Q: What does DD-PBE0 on HSE06 geometries give for a vacancy of O next to a vacancy of O in HfO2 (space group Pca21) (charge -1, spin 1/2, on the O site with 4 Hf at a mean 2.18 Å and the O site with 4 Hf at a mean 2.18 Å, about C1 symmetry, nucleus: Hf with 7 O at 2.03 to 2.26 Å, 3.48 Å from the atom with the most spin) (remark: hardly checked against measurements for such a metal; this charge is never the stable one; the electron may be partly the host's own; the orbital term is left out, and may be large; the isotropic part lacks core polarization)?
A: The Hf-177 isotropic HFCC is 12.3 MHz and the dipolar ¹⁷⁷Hf hyperfine coupling constant T (A∥ = a_iso + 2T) is -0.42 MHz.